Computed values

With r²SCAN-L, we obtain for BaPd4O8 (space group R-3m) (remark: doubtful: a missing or small moment may come from starting with too little spin, or none) a density of states within about 0.4 eV of the Fermi level of 0.830 states/eV per atom.